{"formula": "MgZn5O6", "sg": "P-4m2", "case": "neutral O interstitial, 48-atom cell", "xc": "r2SCAN", "largest host-atom relaxation distance [Å]": 0.747}